PET-OMat-S+D3(BJ) (machine-learned potential) predicts that ordered Sc0.8In0.2N (I4/mmm) (remark: without LO-TO splitting) has a highest optical phonon frequency at Γ of 633 cm⁻¹.

PBEsol gives a two-dimensional (2D) nanosheet of platinum disulphide (PtS2) an ionization energy of 6.33 eV.

HSE06 predicts that a two-dimensional (2D) nanosheet of ordered GeS0.25Te0.5Se0.25 has a calculated band gap of 1.13 eV.

PBEsol gives a (110) film of Zr2PtCu (about 9 Å thick, with Li for the outermost Cu) a mean nearest-neighbour (NN) spacing of 2.818 angstrom, a distance between the outermost atomic planes of 9.069 angstrom and a substituent–host nearest-neighbor distance in the film of 3.112 angstrom.